Computed values

rev-vdW-DF2 predicts that Ti2MoRu (P4/mmm) has a D(E) averaged from about 0.2 eV below to about 0.2 eV above E_F of 0.825 states/eV per atom and an average v_F of 4.732 10⁵ m/s.

DFT (PBEsol) gives TaNi2Cu (I4/mmm, tetragonal) (lattice parameters set to HfNi2Cu values) a D(E) averaged from about 0.2 eV below to about 0.2 eV above E_F of 0.893 states/eV per atom, an average v_F of 1.665 10⁵ m/s, a largest atomic spin magnetic moment of 0.000 μ_B, a ħω_p (directional average) of 2.569 eV, an intraband plasma energy for polarisation parallel to the basal plane of 2.726 eV and a bare c-axis plasma frequency ω_p,c of 2.223 eV.

MS1 predicts that SrMg2InSn (I4mm, tetragonal) ([110], [001] shear strain component = +1.8%) has a D(E) averaged from about 0.2 eV below to about 0.2 eV above E_F of 0.257 states/eV per atom, an E_strain of 0.928 meV/atom and a shear component of the stress tensor of 0.569 GPa.

rVV10 gives MoIrSi (Imma, orthorhombic) (lattice parameters set to MoIrAl values) a D(E) averaged from about 0.2 eV below to about 0.2 eV above E_F of 0.576 states/eV per atom.

hybrid DFT (HSE06) gives TiWPtCu (Pmmm, orthorhombic) a D(E) averaged from about 0.2 eV below to about 0.2 eV above E_F of 0.530 states/eV per atom and an average v_F of 5.046 10⁵ m/s.

r²SCAN+rVV10 predicts that MgNbI4 (R-3m, rhombohedral) (remark: doubtful: a missing or small moment may come from starting with too little spin, or none) has a D(E) averaged from about 0.2 eV below to about 0.2 eV above E_F of 0.453 states/eV per atom.

WC predicts that ZrAlSe (P4/nmm, tetragonal) (lattice parameters set to ZrGaSe values) has a D(E) averaged from about 0.2 eV below to about 0.2 eV above E_F of 0.495 states/eV per atom.

DFT (r2SCAN) gives Tl4AsBi3 (P-43m, cubic) a D(E) averaged from about 0.2 eV below to about 0.2 eV above E_F of 0.201 states/eV per atom.

BEEF-vdW predicts that Rh2ZnGe (P4/mmm) has a D(E) averaged from about 0.2 eV below to about 0.2 eV above E_F of 0.403 states/eV per atom and an average v_F of 4.154 10⁵ m/s.

r²SCAN+rVV10 predicts that CoCuSn2 (P-3m1, trigonal) has a D(E) averaged from about 0.2 eV below to about 0.2 eV above E_F of 0.583 states/eV per atom, an average v_F of 5.902 10⁵ m/s, a ħω_p (directional average) of 6.040 eV, an intraband plasma energy for polarisation parallel to the basal plane of 6.759 eV, a bare c-axis plasma frequency ω_p,c of 4.250 eV and a product of resistivity and electron mean free path, averaged over directions of 9.227 10⁻¹⁶ Ω m².

DFT (PBEsol) gives WGe2 (P6222, hexagonal) a D(E) averaged from about 0.2 eV below to about 0.2 eV above E_F of 0.297 states/eV per atom.

DFT (r2SCAN) gives Ba2Ca3Ge (R-3m, rhombohedral) (remark: doubtful: the average over energy may be far from the value at the Fermi level itself, and can even change the other way) a D(E) averaged from about 0.2 eV below to about 0.2 eV above E_F of 0.842 states/eV per atom.